First-principles data

Task: estimate the r2SCAN+rVV10 result for the reaction Ta(NtBu)(NMe2)3 → C10H26N4Ta* + H* (by C-H scission; Ta(NtBu)(NMe2)3 = (tert-butylimido)tris(dimethylamido)tantalum) at a full inhibitor layer of butanethiol (bound by BuSH → C4H9* + S* + ½ H2; 2.7 per nm²), less one molecule per cell, on bare W(110) surface (1.48 nm² supercell) (remark: an unconfirmed saddle; the inhibitors move aside, over an unknown barrier).
Answer: atoms-in-molecules (AIM) charge of the reacting W atom at the transition state 0.27 e, atoms-in-molecules (AIM) charge of the reacting C atom at the transition state 0.12 e and atoms-in-molecules (AIM) charge of the reacting H atom at the transition state -0.07 e